Computed values

We ran r²SCAN+D3(BJ)-ATM on a 2D sheet of Al2 H2 O3 S1 (remark: doubtful: the cell and its end members may not have kept one structure) and found that its mixing energy relative to isostructural HAlO2 and HAlS2 sheets is 25.27 meV/atom.